DFT results

Q: What does r2SCAN+rVV10 give for KTlHg2Cl8 (P-1, #2)?
A: The closest Hg–Cl contact distance is 2.35 angstrom, the closest Tl–Cl contact distance is 2.48 angstrom and the closest K–Cl contact distance is 3.01 angstrom.

Q: What does DFT-r2SCAN give for Sr4IrGa (C2/c, #15)?
A: The closest Sr–Ir contact distance is 3.02 angstrom and the closest Sr–Ga contact distance is 3.35 angstrom.

Q: What does DFT-r2SCAN give for Lu2Ta2O7Cl2 (C2/m)?
A: The closest Ta–O contact distance is 1.90 angstrom, the closest Lu–O contact distance is 2.21 angstrom and the closest Lu–Cl contact distance is 2.77 angstrom.

Q: What does DFT-r2SCAN give for Y2CuGe2O8 (Cm)?
A: The closest Ge–O contact distance is 1.75 angstrom, the closest Cu–O contact distance is 1.88 angstrom and the closest Y–O contact distance is 2.23 angstrom.

Task: estimate the DFT-r2SCAN result for Y4Ni3Au (Pmm2, #25).
Answer: dNN(Ni–Ni) 2.58 angstrom, closest Ni–Au contact distance 2.70 angstrom and closest Y–Ni contact distance 2.77 angstrom

Task: estimate the DFT-r2SCAN result for Ni15GaGe4 (P4/mmm).
Answer: closest Ni–Ge contact distance 2.48 angstrom, dNN(Ni–Ni) 2.49 angstrom and closest Ni–Ga contact distance 2.50 angstrom

Q: What does DFT-r2SCAN give for TaRh2Zn (I4/mmm, #139)?
A: The closest Rh–Zn contact distance is 2.68 angstrom and the closest Ta–Rh contact distance is 2.68 angstrom.

Task: estimate the DFT-r2SCAN result for Cu7Au3Ga4 (C2/m, #12).
Answer: closest Cu–Ga contact distance 2.45 angstrom, dNN(Cu–Cu) 2.48 angstrom, closest Cu–Au contact distance 2.62 angstrom and closest Au–Ga contact distance 2.68 angstrom

Q: What does r2SCAN+U give for Ba2TaMoO6 (Fm-3m, #225)?
A: The closest Ta–O contact distance is 1.99 angstrom, the closest Mo–O contact distance is 2.12 angstrom and the closest Ba–O contact distance is 2.91 angstrom.

Q: What does DFT-r2SCAN give for YAlO3 (Pmc21)?
A: The closest Al–O contact distance is 1.79 angstrom and the closest Y–O contact distance is 2.29 angstrom.

Q: What does r2SCAN+U give for TiTaV2O6 (P1, #1)?
A: The closest Ti–O contact distance is 1.94 angstrom, the closest Ta–O contact distance is 1.95 angstrom and the closest V–O contact distance is 2.09 angstrom.

Q: What does DFT-r2SCAN give for Y2PtAuIn4 (Amm2, #38)?
A: The closest Pt–In contact distance is 2.76 angstrom, the closest Au–In contact distance is 2.80 angstrom, the closest Y–Pt contact distance is 3.03 angstrom and the closest Y–Au contact distance is 3.06 angstrom.